Task: estimate the GGA-PBEsol result for tetragonal Pt3Ni2Au [P4/mmm] (under an applied pressure of 5 GPa).
Answer: cell volume per atom 13.6 Å³/atom